Computed values

r2SCAN predicts that ScPt5Zn4(110) [P4/mmm] (4.1 Å thick film) has a work function Φ of 4.56 eV.